Simulation summary

Task: estimate the HSE result for N_O-Al_Si in orthorhombic Si2N2O [Cmc2_1, #36] (charge 0, spin 1, about C1 symmetry, nucleus: Al with 4 N at 1.78 to 1.88 Å, part of the defect, 1.88 Å from the atom with the most spin) (remark: the isotropic part lacks core polarization).
Answer: isotropic component of the aluminum-27 hyperfine interaction -19.9 MHz and axial part b of the aluminum-27 hyperfine interaction (A∥ = A_iso + 2b) 1.14 MHz

Task: estimate the HSE result for S_N in AlN (charge 0, spin 1/2, about Cs symmetry, nucleus: Al with 4 N at 1.90 to 1.93 Å, 2.66 Å from the atom with the most spin, mean of 2 alike) (remark: the isotropic part lacks core polarization).
Answer: isotropic component of the aluminum-27 hyperfine interaction 12.5 MHz and axial part b of the aluminum-27 hyperfine interaction (A∥ = A_iso + 2b) 9.46 MHz

Task: estimate the PBEsol on HSE06 geometries result for Ca_Al in alpha-Al2O3 [R-3c, #167] (charge +1, spin 1, about C1 symmetry, nucleus: Al with 6 O at 1.80 to 2.05 Å, 2.0 Å from the atom with the most spin, mean of 2 alike) (remark: the isotropic part lacks core polarization).
Answer: isotropic component of the aluminum-27 hyperfine interaction -6.13 MHz and axial part b of the aluminum-27 hyperfine interaction (A∥ = A_iso + 2b) -0.32 MHz

Task: estimate the DD-PBE0 on HSE06 geometries result for Ga_Si-Al_Si in α-quartz SiO2 [P3_221, #154] (charge -1, spin 1/2, about C1 symmetry, nucleus: Al with 4 O at 1.70 to 1.82 Å, part of the defect, 1.82 Å from the atom with the most spin) (remark: the isotropic part lacks core polarization).
Answer: isotropic component of the aluminum-27 hyperfine interaction -25.0 MHz and axial part b of the aluminum-27 hyperfine interaction (A∥ = A_iso + 2b) 1.21 MHz